Relaxed structures from a DFT study of these cases:
- a Ga vacancy with added 2 H near the interface of Al2O3 on GaN(0001)
- a Ga vacancy near the interface of Al2O3 on GaN(0001)

They can include metastable forms and reference structures, such as a clean host or a free molecule. Learned potentials proposed many of the starting structures, and made any amorphous part.

A periodic cell (Al52Ga74H6N75O79, charge +3, net moment 2 μB), relaxed in HSE06:
286
Lattice="11.4785 0 0 -0.4415 11.47 0 -0.3313 -0.3754 23.6772" pbc="T T T"
N 7.856 5.51 0.039
N 8.737 2.47 0.112
N 2.524 4.016 0.06
N 10.949 4.798 0.136
N 0.795 10.1 0.056
N 6.534 0.184 0.229
N 0.33 1.702 0.198
N 4.747 6.276 0.179
N 6.959 8.568 0.151
N 3.902 9.37 0.197
N 1.678 7.075 0.258
N 10.038 7.851 0.297
N 9.155 10.917 0.268
Ga 5.158 1.496 0.662
Ga 2.154 2.212 0.684
Ga 7.348 3.754 0.665
Ga 4.304 4.481 0.74
Ga 2.547 10.637 0.742
Ga 8.29 0.746 0.838
Ga 10.468 3.025 0.768
Ga 1.225 5.255 0.789
Ga 9.568 6.022 0.795
Ga 6.552 6.766 0.769
Ga 3.475 7.581 0.818
Ga 0.336 8.366 0.834
Ga 5.666 9.842 0.819
Ga 10.962 11.353 0.794
Ga 8.678 9.109 0.867
N 5.175 1.469 2.654
N 2.101 2.231 2.662
N 10.484 3.003 2.723
N 7.379 3.756 2.668
N 4.295 4.514 2.708
N 1.217 5.287 2.736
N 9.594 6.042 2.748
N 6.518 6.812 2.733
N 2.534 10.644 2.714
N 8.268 0.718 2.772
N 3.426 7.582 2.756
N 0.342 8.351 2.775
N 8.706 9.118 2.798
N 5.638 9.878 2.758
N 10.94 11.399 2.753
Ga 6.485 0.208 3.349
Ga 3.423 0.968 3.311
Ga 0.342 1.738 3.321
Ga 8.704 2.514 3.346
Ga 5.625 3.242 3.316
Ga 2.538 4.007 3.342
Ga 7.824 5.524 3.348
Ga 4.751 6.296 3.347
Ga 10.929 4.787 3.365
Ga 1.666 7.062 3.378
Ga 10.038 7.827 3.365
Ga 6.94 8.591 3.391
Ga 3.866 9.372 3.353
Ga 0.79 10.129 3.375
Ga 9.148 10.908 3.364
N 6.482 0.209 5.311
N 3.406 0.976 5.277
N 0.324 1.744 5.308
N 8.706 2.506 5.312
N 5.619 3.256 5.287
N 2.52 4.024 5.312
N 10.922 4.799 5.329
N 7.825 5.549 5.311
N 4.738 6.324 5.312
N 1.65 7.072 5.335
N 10.037 7.841 5.324
N 6.944 8.618 5.346
N 3.858 9.376 5.312
N 9.145 10.914 5.342
N 0.77 10.133 5.362
Ga 11.361 -0.045 5.815
Ga 8.24 0.728 5.922
Ga 5.161 1.487 5.928
Ga 2.098 2.243 5.927
Ga 10.465 3.023 5.923
Ga 7.374 3.776 5.935
Ga 4.297 4.536 5.906
Ga 9.581 6.062 5.949
Ga 6.506 6.824 5.938
Ga 3.412 7.595 5.944
Ga 0.32 8.33 5.939
Ga 8.719 9.11 5.941
Ga 2.557 10.665 5.901
Ga 1.203 5.296 5.97
Ga 5.616 9.897 5.951
N 11.242 0.077 7.911
N 8.2 0.738 7.891
N 5.132 1.505 7.891
N 2.087 2.253 7.904
N 10.44 3.058 7.891
N 7.371 3.781 7.896
N 4.294 4.556 7.86
N 9.556 6.074 7.916
N 6.511 6.846 7.898
N 3.394 7.61 7.917
N 0.286 8.215 7.904
N 8.734 9.112 7.909
N 5.615 9.913 7.923
N 2.659 10.704 7.85
N 1.187 5.299 7.962
H 1.725 10.485 8.19
H 0.443 9.159 8.255
Ga 8.685 2.509 8.523
Ga 5.601 3.278 8.496
Ga 2.564 4.048 8.517
Ga 7.806 5.556 8.55
Ga 4.744 6.335 8.484
Ga 6.943 8.629 8.514
Ga 8.937 10.883 8.549
Ga 6.43 0.251 8.557
Ga 3.403 0.995 8.58
Ga 0.335 1.956 8.56
Ga 10.861 4.834 8.568
Ga 1.668 7.072 8.604
Ga 10.005 7.81 8.611
Ga 3.863 9.374 8.553
N 0.023 10.89 8.748
N 5.582 3.271 10.433
N 4.758 6.361 10.415
N 6.427 0.289 10.524
N 3.319 0.923 10.548
N 0.315 1.748 10.511
N 8.705 2.483 10.46
N 2.576 4.037 10.477
N 10.845 4.785 10.546
N 7.792 5.552 10.523
N 6.985 8.706 10.459
N 3.786 9.416 10.511
N 9.155 10.909 10.479
N 1.654 7.101 10.612
N 10.054 7.801 10.58
Ga -0.064 -0.109 10.755
Ga 7.347 3.74 11.045
Ga 1.19 5.251 11.017
Ga 10.418 2.983 11.149
Ga 4.353 4.595 11.069
Ga 6.499 6.895 11.059
Ga 3.473 7.612 11.12
Ga 5.613 9.945 11.057
Ga 8.228 0.729 11.175
Ga 5.074 1.561 11.189
Ga 2.092 2.281 11.153
Ga 8.764 9.143 11.159
Ga 9.503 6.03 11.293
O 0.713 10.069 11.326
Ga 2.553 10.65 11.327
Ga 0.271 8.188 11.423
H 8.315 0.616 12.707
O 1.036 5.029 12.84
O 6.645 7.382 12.821
O 7.268 3.318 12.851
O 4.767 4.78 12.913
O 3.929 7.524 12.906
O 5.413 9.962 12.887
O 4.623 2.007 12.97
O 1.838 2.504 12.958
O 9.185 8.988 12.997
O 10.356 3 13.065
O 9.081 6.143 13.173
O 2.638 10.787 13.213
O 0.219 7.836 13.308
Al 8.184 7.665 13.674
Al 5.579 3.317 13.763
Al 0.498 3.538 13.772
Al 5.379 8.331 13.829
Al 8.672 2.873 13.896
Al 4.063 6.068 13.911
Al 0.855 6.325 14.007
Al 4.282 10.785 13.973
O 0.189 0.252 14.069
Al 2.938 2.333 14.363
Al 10.531 8.989 14.392
Al 1.315 11.059 14.469
O 2.475 6.148 14.745
O 8.653 1.285 14.767
O -0.245 5.187 14.898
O 7.025 8.557 14.859
O 5.407 0.544 15.001
O 4.132 3.548 15.018
Al 9.352 5.697 14.975
O 4.384 9.382 15.024
Al 10.253 0.463 15.099
O 5.129 6.817 15.062
O 6.681 2.944 15.192
O 8.968 3.991 15.169
O 9.647 7.581 15.19
O 2.862 0.754 15.347
O 1.381 2.958 15.257
O 0.688 9.565 15.292
O 9.452 10.211 15.32
Al 6.981 1.138 15.569
O 7.563 5.907 15.725
Al 7.945 9.611 15.979
Al 6.523 7.279 16.164
Al 7.467 4.171 16.307
O 10.713 1.507 16.504
Al 2.532 6.527 16.472
O 7.075 11.006 16.461
Al 4.472 0.859 16.571
Al 4.332 3.938 16.747
Al -0.074 5.221 16.686
O 0.793 6.745 16.735
Al 4.151 9.172 16.72
Al 0.884 2.212 16.792
O 2.692 8.226 16.82
Al 0.966 8.838 16.929
O 9.776 5.799 16.995
O 7.932 8.262 17.129
O 6.15 1.442 17.196
Al 9.547 7.566 17.187
O 3.791 2.368 17.345
O 5.925 4.472 17.375
O 3.19 5.194 17.397
O 5.353 8.014 17.377
O 0.235 3.722 17.521
O 10.729 8.853 17.472
O 4.01 10.763 17.493
O 8.592 3.723 17.719
Al 9.68 2.346 17.771
Al 7.142 0.316 18.012
O 1.578 1.426 18.217
O 8.661 1.032 18.425
O 1.529 9.772 18.463
Al 9.083 5.239 18.726
O 9.662 7.132 19.032
Al 3.337 2.313 19.077
Al 5.08 7.662 19.098
Al 10.336 9.37 19.134
Al 1.591 -0.066 19.212
Al 5.892 4.617 19.212
O 10.587 2.197 19.312
O 5.96 10.798 19.258
O -0.589 11.062 19.282
Al 0.328 3.479 19.431
O 2.161 3.68 19.431
Al 2.92 5.33 19.401
O 4.642 5.991 19.399
O 1.64 6.636 19.415
O 3.755 8.808 19.434
O 8.729 10.11 19.387
Al 4.144 10.637 19.413
O 10.725 4.936 19.482
Al 9.885 0.518 19.624
O 3.43 0.558 19.616
O 4.833 3.254 19.697
O 7.547 5.137 19.688
Al 1.942 8.432 19.678
Al -0.232 6.66 19.86
Al 7.154 9.671 19.874
O 6.507 8.094 19.952
O 0.096 8.484 20.103
O 1.604 -0.318 21.132
O 9.316 0.665 21.343
O 6.743 2.092 21.335
O 0.51 3.583 21.326
O 3.037 5.162 21.314
O 4.002 10.604 21.348
O 3.397 2.271 21.517
O 5.806 4.783 21.527
O 2.039 8.626 21.485
Al 5.255 2.944 21.572
O 8.967 3.86 21.586
O 10.774 6.315 21.585
O 7.263 9.759 21.638
Al 3.174 0.438 21.687
Al 7.603 5.132 21.658
O 8.021 6.918 21.723
O 4.832 7.637 21.739
Al 2.233 3.643 21.84
O 10.043 9.281 21.76
Al 0.482 9.584 21.795
Al 8.346 2.149 21.908
Al 10.602 4.519 21.938
Al 6.636 8.073 21.895
Al 4.479 5.897 22.001
Al 3.665 8.989 22.024
Al 9.62 7.54 22.149
Al 8.778 10.507 22.118
H 6.237 -0.228 22.887
H -0.028 1.311 22.857
H 1.347 6.732 22.917
N 5.254 2.877 23.641
N 3.09 0.521 23.652

A periodic cell (Al52Ga74H6N75O79, charge +2, net moment 1 μB), relaxed in HSE06:
286
Lattice="11.4785 0 0 -0.4415 11.47 0 -0.3313 -0.3754 23.6772" pbc="T T T"
N 7.856 5.511 0.038
N 8.737 2.47 0.113
N 2.524 4.016 0.06
N 10.948 4.798 0.136
N 0.794 10.101 0.05
N 6.534 0.185 0.228
N 0.329 1.703 0.193
N 4.747 6.277 0.178
N 6.959 8.569 0.15
N 3.902 9.372 0.196
N 1.678 7.077 0.257
N 10.038 7.853 0.295
N 9.155 10.918 0.264
Ga 5.157 1.496 0.666
Ga 2.151 2.211 0.691
Ga 7.348 3.755 0.67
Ga 4.303 4.481 0.745
Ga 2.544 10.638 0.747
Ga 8.291 0.745 0.844
Ga 10.469 3.024 0.775
Ga 1.224 5.256 0.793
Ga 9.568 6.023 0.8
Ga 6.552 6.768 0.774
Ga 3.474 7.582 0.822
Ga 0.336 8.37 0.838
Ga 5.665 9.844 0.823
Ga 10.961 11.354 0.797
Ga 8.679 9.112 0.873
N 5.173 1.47 2.652
N 2.096 2.23 2.663
N 10.484 3.002 2.724
N 7.376 3.758 2.666
N 4.292 4.514 2.708
N 1.215 5.288 2.734
N 9.593 6.043 2.747
N 6.516 6.814 2.733
N 2.53 10.645 2.712
N 10.939 11.399 2.744
N 8.269 0.717 2.772
N 3.425 7.583 2.755
N 0.341 8.354 2.773
N 8.706 9.122 2.799
N 5.637 9.879 2.758
Ga 3.419 0.968 3.317
Ga 0.338 1.728 3.343
Ga 5.623 3.242 3.322
Ga 2.534 4.005 3.348
Ga 6.486 0.209 3.355
Ga 8.702 2.514 3.351
Ga 10.927 4.786 3.37
Ga 7.823 5.526 3.354
Ga 4.749 6.297 3.353
Ga 1.663 7.065 3.382
Ga 10.037 7.83 3.372
Ga 6.941 8.595 3.398
Ga 3.863 9.374 3.358
Ga 0.782 10.135 3.393
Ga 9.158 10.913 3.386
N 6.478 0.211 5.31
N 3.403 0.977 5.275
N 0.317 1.734 5.31
N 8.7 2.51 5.309
N 5.615 3.257 5.287
N 2.516 4.022 5.312
N 10.918 4.801 5.326
N 7.822 5.552 5.312
N 4.736 6.324 5.315
N 1.649 7.069 5.332
N 10.034 7.842 5.323
N 6.942 8.62 5.348
N 3.857 9.375 5.311
N 9.151 10.919 5.344
N 0.77 10.131 5.357
Ga 11.37 -0.056 5.936
Ga 8.241 0.726 5.926
Ga 5.156 1.486 5.935
Ga 2.086 2.238 5.934
Ga 10.465 3.02 5.925
Ga 7.371 3.777 5.939
Ga 4.292 4.535 5.913
Ga 6.505 6.829 5.945
Ga 3.408 7.598 5.948
Ga 0.32 8.333 5.947
Ga 8.72 9.12 5.949
Ga 2.55 10.663 5.911
Ga 1.2 5.296 5.975
Ga 9.58 6.066 5.955
Ga 5.613 9.899 5.958
N 2.651 10.704 7.846
N 11.24 0.076 7.917
N 8.187 0.744 7.886
N 5.125 1.508 7.894
N 2.07 2.249 7.904
N 10.431 3.069 7.883
N 7.361 3.788 7.897
N 4.285 4.557 7.864
N 9.552 6.08 7.918
N 6.506 6.855 7.901
N 3.39 7.612 7.918
N 0.284 8.22 7.897
N 8.732 9.129 7.91
N 5.608 9.915 7.927
N 1.183 5.302 7.961
H 0.419 9.193 8.233
H 1.687 10.517 8.183
Ga 0.292 1.889 8.535
Ga 8.681 2.511 8.514
Ga 5.593 3.278 8.499
Ga 2.547 4.036 8.514
Ga 7.803 5.562 8.549
Ga 4.738 6.338 8.484
Ga 6.951 8.646 8.515
Ga 8.998 10.927 8.526
Ga 6.432 0.254 8.558
Ga 3.389 0.988 8.572
Ga 10.858 4.83 8.564
Ga 1.655 7.081 8.599
Ga 10.009 7.824 8.601
Ga 3.846 9.385 8.552
N 0.098 10.802 8.784
N 5.577 3.269 10.44
N 4.754 6.359 10.416
N 6.423 0.291 10.528
N 3.316 0.916 10.549
N 0.307 1.747 10.496
N 8.699 2.487 10.454
N 2.572 4.032 10.476
N 10.84 4.785 10.545
N 7.788 5.553 10.523
N 6.984 8.704 10.461
N 3.784 9.414 10.515
N 9.148 10.917 10.471
Ga -0.015 -0.162 10.596
N 1.652 7.093 10.614
N 10.055 7.804 10.577
Ga 7.347 3.737 11.042
Ga 1.185 5.244 11.011
Ga 6.496 6.897 11.05
Ga 2.069 2.266 11.127
Ga 10.424 2.966 11.128
Ga 4.344 4.592 11.064
Ga 3.468 7.61 11.115
Ga 8.772 9.161 11.142
Ga 5.611 9.946 11.05
Ga 8.243 0.721 11.161
Ga 5.064 1.557 11.188
Ga 9.504 6.034 11.279
Ga 2.541 10.642 11.331
Ga 0.275 8.192 11.421
O 0.722 10.05 11.397
H 8.302 0.65 12.701
O 1.038 5.008 12.84
O 6.633 7.372 12.82
O 1.851 2.488 12.945
O 7.27 3.328 12.857
O 4.763 4.78 12.912
O 3.92 7.52 12.909
O 5.417 9.955 12.885
O 4.62 2.011 12.984
O 9.184 8.983 12.994
O 10.361 2.996 13.059
O 9.075 6.146 13.171
O 2.651 10.798 13.224
O 0.211 7.817 13.31
Al 0.513 3.5 13.749
Al 8.175 7.665 13.655
Al 5.585 3.325 13.76
Al 5.373 8.326 13.821
Al 8.687 2.871 13.883
Al 4.057 6.064 13.911
Al 0.851 6.308 13.996
Al 4.293 10.783 13.97
O 0.217 0.303 14.134
Al 2.962 2.326 14.34
Al 10.532 8.975 14.379
Al 1.326 11.065 14.476
O 2.468 6.144 14.748
O 8.658 1.293 14.777
O -0.255 5.202 14.905
O 7.025 8.553 14.854
O 5.422 0.537 15.001
O 4.132 3.557 15.018
Al 9.351 5.699 14.963
O 4.388 9.38 15.023
Al 10.257 0.469 15.114
O 5.124 6.813 15.065
O 6.67 2.947 15.201
O 1.389 2.955 15.249
O 8.963 3.993 15.162
O 9.649 7.58 15.199
O 0.693 9.56 15.284
O 9.458 10.211 15.309
O 2.885 0.759 15.355
Al 6.987 1.143 15.568
O 7.563 5.907 15.73
Al 7.951 9.609 15.967
Al 6.522 7.28 16.159
Al 7.468 4.172 16.302
O 10.704 1.515 16.521
Al 2.528 6.525 16.473
O 7.088 11.006 16.461
Al 4.473 0.86 16.563
Al 4.335 3.94 16.745
Al -0.079 5.226 16.686
Al 4.152 9.171 16.717
Al 0.882 2.215 16.782
O 0.793 6.746 16.76
O 2.693 8.224 16.819
Al 0.965 8.836 16.923
O 9.771 5.801 17.008
O 7.933 8.267 17.127
O 6.153 1.437 17.198
Al 9.549 7.571 17.178
O 3.8 2.371 17.349
O 5.926 4.473 17.379
O 3.193 5.196 17.401
O 5.355 8.014 17.377
O 0.242 3.727 17.52
O 10.729 8.859 17.47
O 4.012 10.762 17.491
O 8.59 3.724 17.72
Al 9.674 2.348 17.78
Al 7.146 0.311 18.01
O 1.577 1.425 18.209
O 8.656 1.035 18.437
O 1.532 9.773 18.459
Al 9.082 5.244 18.723
O 9.667 7.15 19.036
Al 3.341 2.314 19.076
Al 5.081 7.663 19.096
Al 10.331 9.361 19.136
Al 1.589 -0.066 19.206
Al 5.894 4.618 19.213
O 10.587 2.199 19.317
O 5.96 10.796 19.256
O -0.59 11.057 19.282
Al 0.329 3.483 19.426
O 2.163 3.68 19.43
Al 2.923 5.329 19.4
O 4.644 5.992 19.401
O 1.644 6.636 19.424
O 3.757 8.808 19.431
O 8.727 10.112 19.387
Al 4.142 10.637 19.408
O 10.724 4.941 19.479
Al 9.887 0.516 19.626
O 3.43 0.559 19.612
O 4.836 3.256 19.702
O 7.549 5.141 19.689
Al 1.944 8.434 19.677
Al -0.229 6.663 19.86
Al 7.154 9.669 19.873
O 6.508 8.093 19.952
O 0.102 8.486 20.104
O 1.605 -0.316 21.128
O 9.317 0.665 21.344
O 6.745 2.096 21.335
O 0.511 3.589 21.323
O 3.04 5.159 21.314
O 4.002 10.606 21.345
O 3.396 2.271 21.515
O 5.808 4.786 21.527
O 2.043 8.629 21.483
Al 5.256 2.946 21.577
O 8.968 3.861 21.585
O 10.774 6.316 21.584
O 7.262 9.759 21.636
Al 3.173 0.438 21.689
Al 7.605 5.133 21.663
O 8.021 6.92 21.723
O 4.832 7.638 21.738
Al 2.234 3.643 21.843
O 10.041 9.281 21.753
Al 0.484 9.585 21.794
Al 8.347 2.15 21.912
Al 10.603 4.52 21.942
Al 6.636 8.074 21.899
Al 4.481 5.898 22.003
Al 3.667 8.992 22.026
Al 9.621 7.541 22.15
Al 8.777 10.507 22.118
H 6.238 -0.226 22.887
H -0.028 1.314 22.852
H 1.346 6.733 22.917
N 5.254 2.878 23.639
N 3.088 0.522 23.651

A periodic cell (Al52Ga74H6N75O79, charge +1), relaxed in HSE06:
286
Lattice="11.4785 0 0 -0.4415 11.47 0 -0.3313 -0.3754 23.6772" pbc="T T T"
N 7.86 5.51 0.035
N 0.796 10.1 0.042
N 8.74 2.469 0.11
N 2.525 4.015 0.058
N 10.951 4.798 0.135
N 6.962 8.568 0.147
N 6.537 0.184 0.225
N 0.331 1.703 0.19
N 4.749 6.276 0.175
N 3.905 9.371 0.194
N 1.681 7.076 0.251
N 10.04 7.852 0.289
N 9.157 10.916 0.259
Ga 5.159 1.494 0.667
Ga 2.153 2.21 0.694
Ga 7.351 3.754 0.673
Ga 4.305 4.48 0.747
Ga 2.545 10.636 0.749
Ga 8.295 0.743 0.847
Ga 10.472 3.023 0.779
Ga 1.227 5.257 0.798
Ga 9.572 6.024 0.804
Ga 6.555 6.767 0.777
Ga 3.475 7.581 0.824
Ga 0.339 8.369 0.839
Ga 5.669 9.842 0.826
Ga 10.964 11.353 0.798
Ga 8.683 9.11 0.876
N 5.176 1.469 2.648
N 2.098 2.231 2.659
N 10.486 3.002 2.722
N 7.378 3.758 2.664
N 4.294 4.513 2.705
N 1.217 5.289 2.733
N 9.596 6.044 2.745
N 6.519 6.813 2.731
N 2.531 10.643 2.707
N 10.941 11.398 2.738
N 8.272 0.717 2.771
N 3.427 7.581 2.751
N 0.343 8.355 2.765
N 8.71 9.122 2.796
N 5.64 9.878 2.755
Ga 3.421 0.966 3.319
Ga 0.339 1.726 3.35
Ga 5.625 3.241 3.326
Ga 6.489 0.208 3.359
Ga 8.706 2.513 3.356
Ga 2.534 4.006 3.354
Ga 10.93 4.787 3.378
Ga 7.828 5.527 3.361
Ga 4.75 6.297 3.358
Ga 1.661 7.069 3.395
Ga 10.045 7.833 3.386
Ga 6.946 8.595 3.404
Ga 3.864 9.372 3.361
Ga 0.781 10.133 3.406
Ga 9.163 10.912 3.395
N 6.479 0.208 5.309
N 3.406 0.977 5.268
N 0.319 1.735 5.306
N 8.702 2.509 5.308
N 5.617 3.255 5.286
N 2.517 4.023 5.31
N 10.92 4.803 5.327
N 7.825 5.551 5.312
N 4.739 6.321 5.313
N 1.651 7.074 5.329
N 10.038 7.846 5.322
N 6.943 8.618 5.347
N 3.861 9.371 5.305
N 9.154 10.92 5.344
N 0.77 10.135 5.353
Ga 8.244 0.723 5.934
Ga 5.156 1.482 5.94
Ga 2.088 2.237 5.936
Ga 10.469 3.021 5.933
Ga 7.374 3.777 5.944
Ga 4.292 4.532 5.917
Ga 2.547 10.658 5.91
Ga 11.376 -0.058 5.966
Ga 1.201 5.307 5.988
Ga 9.587 6.075 5.968
Ga 6.506 6.827 5.95
Ga 3.404 7.595 5.953
Ga 0.323 8.34 6.03
Ga 8.727 9.118 5.959
Ga 5.613 9.895 5.963
N 2.682 10.702 7.828
N 11.208 0.088 7.916
N 8.179 0.742 7.887
N 5.127 1.506 7.895
N 2.077 2.241 7.9
N 10.432 3.066 7.885
N 7.357 3.783 7.898
N 4.287 4.548 7.866
N 9.539 6.069 7.922
N 6.5 6.847 7.904
N 3.389 7.6 7.917
N 0.281 8.224 7.909
N 8.726 9.117 7.911
N 5.61 9.906 7.928
N 1.193 5.283 7.965
H 1.717 10.566 8.193
Ga 0.291 1.847 8.507
Ga 8.684 2.505 8.508
Ga 5.594 3.271 8.5
Ga 2.544 4.026 8.511
Ga 7.802 5.559 8.547
Ga 4.728 6.333 8.482
Ga 6.958 8.639 8.513
Ga 3.841 9.373 8.543
Ga 9.026 10.923 8.502
Ga 6.432 0.247 8.556
Ga 3.386 0.976 8.567
Ga 10.862 4.83 8.553
Ga 1.612 7.118 8.577
Ga 10.06 7.833 8.579
H 0.166 9.822 8.58
N 0.165 10.828 8.844
N 5.575 3.263 10.445
N 4.748 6.351 10.417
N 6.418 0.285 10.531
N 3.321 0.909 10.548
N 0.3 1.739 10.489
N 8.693 2.484 10.452
N 2.571 4.021 10.476
N 10.837 4.781 10.543
N 7.781 5.547 10.525
N 6.977 8.696 10.462
N 3.778 9.406 10.513
N 9.136 10.915 10.468
N 1.649 7.082 10.623
N 10.05 7.797 10.579
Ga -0.455 11.29 10.582
Ga 7.346 3.732 11.04
Ga 1.183 5.237 11
Ga 6.49 6.891 11.041
Ga 5.605 9.939 11.041
Ga 2.059 2.252 11.105
Ga 10.425 2.958 11.107
Ga 4.338 4.586 11.059
Ga 3.457 7.602 11.108
Ga 8.773 9.157 11.123
Ga 8.244 0.712 11.151
Ga 5.059 1.55 11.185
Ga 9.503 6.034 11.262
Ga 2.528 10.635 11.318
Ga 0.272 8.185 11.406
O 0.715 10.042 11.441
H 8.292 0.671 12.696
O 1.038 4.98 12.839
O 6.62 7.361 12.818
O 1.862 2.458 12.934
O 7.271 3.33 12.862
O 4.758 4.777 12.914
O 3.913 7.516 12.909
O 5.418 9.947 12.881
O 4.617 2.01 12.995
O 9.178 8.98 12.993
O 10.365 2.982 13.054
O 9.066 6.145 13.17
O 2.656 10.801 13.221
O 0.203 7.802 13.311
Al 8.164 7.663 13.636
Al 0.528 3.458 13.723
Al 5.589 3.328 13.757
Al 5.365 8.319 13.811
Al 8.698 2.867 13.871
Al 4.05 6.06 13.908
Al 0.844 6.29 13.98
Al 4.296 10.778 13.962
O 0.228 0.321 14.151
Al 2.986 2.313 14.317
Al 10.531 8.958 14.364
Al 1.332 11.064 14.469
O 2.458 6.139 14.747
O 8.661 1.296 14.783
O 7.024 8.546 14.849
O -0.267 5.221 14.913
Al 9.349 5.7 14.95
O 5.429 0.528 14.998
O 4.133 3.556 15.019
O 4.388 9.376 15.019
Al 10.259 0.467 15.114
O 5.117 6.807 15.067
O 1.395 2.949 15.237
O 6.663 2.944 15.207
O 8.96 3.991 15.156
O 9.65 7.578 15.208
O 0.696 9.558 15.278
O 9.462 10.208 15.3
O 2.896 0.756 15.354
Al 6.989 1.143 15.565
O 7.561 5.903 15.733
Al 7.956 9.604 15.955
Al 6.521 7.277 16.151
Al 7.47 4.169 16.298
O 10.704 1.511 16.524
Al 2.522 6.519 16.47
O 7.095 11.001 16.456
Al 4.473 0.855 16.556
Al 4.337 3.937 16.742
Al -0.087 5.228 16.686
Al 4.151 9.166 16.71
Al 0.885 2.212 16.769
O 0.793 6.741 16.788
O 2.692 8.22 16.815
Al 0.964 8.837 16.919
O 9.764 5.803 17.023
O 7.933 8.268 17.125
O 6.155 1.428 17.196
Al 9.551 7.575 17.17
O 3.806 2.368 17.35
O 5.928 4.469 17.382
O 3.196 5.195 17.401
O 5.356 8.012 17.374
O 0.241 3.724 17.513
O 10.73 8.864 17.469
O 4.014 10.756 17.487
O 8.591 3.719 17.719
Al 9.677 2.344 17.778
Al 7.151 0.303 18.003
O 1.574 1.42 18.2
O 8.658 1.033 18.436
O 1.538 9.771 18.456
Al 9.083 5.242 18.718
O 9.676 7.172 19.042
Al 3.345 2.312 19.076
Al 5.084 7.66 19.091
Al 10.323 9.343 19.141
Al 1.587 -0.069 19.2
Al 5.897 4.617 19.213
O 10.59 2.196 19.317
O 5.96 10.793 19.252
O -0.591 11.045 19.283
Al 0.331 3.483 19.419
O 2.165 3.677 19.422
Al 2.927 5.326 19.396
O 4.648 5.991 19.398
O 1.652 6.634 19.431
O 3.761 8.806 19.426
O 8.723 10.111 19.383
Al 4.142 10.635 19.401
O 10.727 4.945 19.47
Al 9.889 0.51 19.622
O 3.431 0.557 19.607
O 4.838 3.255 19.703
O 7.553 5.142 19.686
Al 1.95 8.433 19.674
Al -0.222 6.663 19.858
O 6.51 8.09 19.949
Al 7.152 9.667 19.871
O 0.113 8.486 20.106
O 1.607 -0.316 21.123
O 9.318 0.662 21.34
O 6.75 2.098 21.331
O 0.514 3.593 21.316
O 3.047 5.153 21.31
O 4.004 10.605 21.34
O 3.395 2.269 21.509
O 5.813 4.787 21.523
O 2.05 8.631 21.48
Al 5.26 2.945 21.579
O 8.973 3.86 21.582
O 10.777 6.313 21.579
O 7.261 9.758 21.633
Al 3.174 0.436 21.689
Al 7.608 5.132 21.667
O 8.023 6.919 21.718
O 4.835 7.637 21.735
O 10.039 9.278 21.742
Al 2.236 3.641 21.845
Al 0.488 9.583 21.79
Al 8.35 2.149 21.912
Al 10.607 4.519 21.945
Al 6.638 8.073 21.9
Al 4.483 5.897 22.003
Al 3.672 8.993 22.028
Al 9.623 7.539 22.147
Al 8.778 10.504 22.116
H -0.026 1.313 22.849
H 6.242 -0.227 22.884
H 1.349 6.731 22.911
N 3.091 0.52 23.646
N 5.256 2.877 23.634
